Calculated properties

Compound & Symmetry & Functional & Lowest optical phonon at the zone centre (negative if imaginary) [cm⁻¹] \\
\hline
SnGe$_{2}$Te$_{6}$ & No. 15 & PET-OMat-S (machine-learned potential) & 20.86 \\